Calculated properties

O/Ag(111) with 10.4 O atoms nm⁻² adsorbed on the originally clean surface, reaction 1/2 O2(g) → O(surface), 0.86 nm² cell | r2SCAN+rVV10 (remark: this method missed its lab check; a rebuilt layer, which a real surface needn't reach) | mean energy change of the reaction on going from zero to this coverage -0.55 eV | coverage-averaged reaction energy, 7.0 nm⁻² → this coverage -0.48 eV
4H-silicon carbide, substitutional boron on the carbon site paired with substitutional phosphorus on the silicon site (BC–PSi), 4H polytype, charge +1, spin 1/2, on the quasi-cubic site of C and the quasi-cubic site of Si, about C1 symmetry, nucleus: C with 4 Si at 1.89 to 1.91 Å, 3.07 Å from the atom with the most spin, mean of 2 alike | HSE06 | ¹³C Fermi contact term a 15.2 MHz | dipolar part of the ¹³C hyperfine interaction, (A∥ − A_iso)/2 11.5 MHz | integrated spin magnetization in the atom's Voronoi volume 0.104 electrons | site-projected net spin of s character (PAW sphere) 0.004 electrons | p-orbital spin population in the atom's PAW sphere 0.063 electrons
Pca2_1 Hf0.5Zr0.5O2:Mg with 3.12% Mg on the cation sublattice and 1.56% compensating plus 1.56% uncompensated V_O on the O sublattice, stress-free, one quasi-random Zr16Hf15MgO62 cell | LDA (remark: not checked against measurements) | a-axis lattice parameter 5.172 Å | lattice constant b 4.997 Å | cell length c 5.021 Å
SiH3SiH2SiH2(ads) on TiSi2(111) (C54 phase, Si-terminated, precovered with C6H6 at 1.7 × 10¹⁴ cm⁻²), 1.82 nm² cell | rev-vdW-DF2 (remark: an adsorbed state may be short-lived) | minimum Si(ads)-Si(surf) bond distance 2.72 Å | minimum adsorbate–surface Si–Ti distance 2.74 Å | minimum adsorbate–surface H–Ti distance 1.85 Å | largest Si-H bond length inside the adsorbate 1.73 Å | longest intra-adsorbate Si-Si bond length 2.38 Å
threefold-coordinated Ge atom with one dangling bond and three O neighbours, near the interface between GeO2 and Ge(111), 5.9 Å into the amorphous GeO2 from interface 2 | HSE06 (remark: one site in one model; its depth differs with its charge; this method missed its lab check) | Fermi energy relative to the Ge VBM at which charge states +1 and 0 are equally stable 0.42 eV | Ec − E(+1/0), Ge 0.24 eV | (+1/0) charge transition level above the VBM of amorphous GeO2 3.77 eV | trap level (+1/0) below EC of a-GeO2 1.41 eV
the third intermediate in the aqueous cleavage of the Si-O bond of Si(OSiH3)F2-OSiH3 (a cluster model of SiO2) by HF2⁻, 2 further explicit waters, etchant at 1 mol/L, associative path; at this point: adduct | ωB97M-V/SMD//B3LYP-D4 | Wiberg index of the scissile Si–O bond to the leaving group 0.36 | partial charge on the central Si from IAO population analysis 1.97 e | charge of the departing O atom in the intrinsic atomic orbital basis -0.84 e
a-GaZnO (Ga:Zn = 2:1), Ga atom (bonded to 5 O at 1.87 to 2.03 Å), defect-free, quenched sample 8 | r2SCAN with semicore states (remark: such values missed their lab check; a learned potential made the glass) | ⁷¹Ga quadrupole coupling C_Q (eQV_zz/h) -10.3 MHz
amorphous In-Ga-Zn-O (In:Ga:Zn = 1:4:1), Ga atom (bonded to 4 O; 2.90 Å from the defect) at an O vacancy holding one H (charge -1; as H on metal; the missing O was bonded to 2 Ga and 1 Zn; nearest metals Zn at 1.6 Å, Ga at 1.7 Å, Ga at 1.9 Å, Ga at 3.2 Å and Ga at 3.2 Å) | LAK on r2SCAN geometries (remark: such values missed their lab check; a learned potential made the glass; metals trap two of the electrons, and in HSE06 such forms are almost never as stable as charge +1) | ⁷¹Ga quadrupole coupling C_Q (eQV_zz/h) -22.5 MHz